## monoclinic MgSc₆HfO₁₂ [C2, monoclinic]
PBE results
remark: doubtful
hole effective mass mh* harmonically averaged over directions: 3.008 m₀

## HfC [P63mc]
PBEsol results
remark: doubtful
hole effective mass mh* harmonically averaged over directions: 0.937 m₀

## orthorhombic SnWO₅ [Pmc2₁, orthorhombic], under uniaxial strain of +2% in the [001] direction, other dimensions fixed
r2SCAN results
hole effective mass mh* harmonically averaged over directions: 5.073 m₀
strain-induced change in total energy: 0.715 meV/atom
applied uniaxial stress (σ > 0 for tension): 0.699 GPa

## Pb2HfTiO6 [P4mm], -0.75% biaxial strain in the (100) plane
r2SCAN results
hole effective mass mh* harmonically averaged over directions: 0.551 m₀
strain-induced change in total energy: 1.108 meV/atom
⟨σ∥⟩ (tension positive): -1.774 GPa

## rhombohedral Cs₄GaTaCl₁₂ [R-3m, rhombohedral]
PBEsol results
hole effective mass mh* harmonically averaged over directions: 2.819 m₀

## monoclinic ZnSnO₃ [C2/m, monoclinic]
PBEsol results
remark: doubtful
hole effective mass mh* harmonically averaged over directions: 1.614 m₀

## InAl4P5 [R3m], -2% uniaxial strain along [0001]
SCAN results
hole effective mass mh* harmonically averaged over directions: 0.394 m₀
strain-induced change in total energy: 4.179 meV/atom
applied uniaxial stress (σ > 0 for tension): -3.020 GPa

## Sb2Se2Te [R-3m], +3% biaxial strain in the (0001) plane, other dimensions held
PBE+D3(BJ) results
remark: doubtful: the gap is so narrow that the bands may be inverted
hole effective mass mh* harmonically averaged over directions: 0.145 m₀

## Ga3P2N [Cc], +3% uniaxial strain along [100], other dimensions held
PBEsol results
hole effective mass mh* harmonically averaged over directions: 0.217 m₀
strain-induced change in total energy: 9.133 meV/atom
applied uniaxial stress (σ > 0 for tension): 5.775 GPa

## monoclinic ZrTiN₂O [Cc, monoclinic], (001) plane strained biaxially by -2%
r2SCAN results
hole effective mass mh* harmonically averaged over directions: 1.669 m₀

## WMoSe3Te [P3m1], -3.6% biaxial strain in the (0001) plane
PBE+D3(BJ) results
remark: doubtful
hole effective mass mh* harmonically averaged over directions: 3.240 m₀

## monoclinic Mg₂GeSiO₆ [Cc, monoclinic], uniaxial [010] strain of +3.6%
PBEsol results
hole effective mass mh* harmonically averaged over directions: 4.007 m₀

## monoclinic Ca₂TeO₅ [C2/c, monoclinic]
PBE results
hole effective mass mh* harmonically averaged over directions: 2.703 m₀

## rhombohedral ZrGeO₄ [R-3m, rhombohedral]
SCAN results
remark: doubtful
hole effective mass mh* harmonically averaged over directions: 2.509 m₀

## tetragonal CdZn₄Se₅ [I-4m2, tetragonal], (100) plane strained biaxially by -2%
PBEsol results
hole effective mass mh* harmonically averaged over directions: 0.214 m₀
strain-induced change in total energy: 6.916 meV/atom
⟨σ∥⟩ (tension positive): -2.250 GPa

## orthorhombic Pb₂BiTaO₆ [Amm2, orthorhombic]
r2SCAN results
hole effective mass mh* harmonically averaged over directions: 0.648 m₀